Computed values

Within r2SCAN, monoclinic PmRb3F6 in #14 is found to have a formation energy of -3.5 eV per atom. Within r2SCAN, Ni2RuS4 in Imma is found to have a formation energy of -0.5 eV per atom. Within r²SCAN+U, monoclinic WCoCa2O6 in #12 is found to have a formation energy of -2.6 eV per atom. cubic AlMgYLa in #216 was studied in r2SCAN, where its formation energy equals -0.3 eV per atom. La5AgIn4 in P4/mmm was studied in r2SCAN, where its formation energy equals -0.6 eV per atom. Ce2O3 in Ia-3 was studied in r²SCAN+U, where its formation energy equals -3.8 eV per atom. Experimentally, Ce2O3 (A-type hexagonal, P-3m1) has a formation enthalpy of -1790 kJ/mol (298 K). Within r2SCAN, orthorhombic Ga2Cd2PdMgGd3 in #38 is found to have a formation energy of -0.6 eV per atom. orthorhombic NpHgCsS3 in #63 was studied in r²SCAN+rVV10, where its formation energy equals -1.4 eV per atom. rhombohedral Ce2TeF4 in #166 was studied in r²SCAN+U, where its formation energy equals -3.9 eV per atom. Within r2SCAN, cubic Am3Ba4NaO12 in #229 is found to have a formation energy of -2.8 eV per atom. Within r²SCAN+rVV10, rhombohedral ordered FrI0.5Br0.5 in #166 is found to have a formation energy of -1.8 eV per atom. tetragonal Ir2TaTi5 in #115 was studied in r2SCAN, where its formation energy equals -0.6 eV per atom.